Simulation summary

Crystal, Symmetry, Case, Method, Calculated band gap E_g [eV]
monoclinic B₅As₃Sb₂, "C2, monoclinic", "(100)-oriented surface, 7.8 Å film", HISS, 0.80
orthorhombic K₄Cs₂IBr₅, "Cmmm, orthorhombic", -, MS-PBEl, 4.72
tetragonal Ga₂ZnRh₄Mg, "P4/mmm, tetragonal", -, r2SCAN, 0.00
Ga6Sn, P4/nbm, -, HSE06, 0.00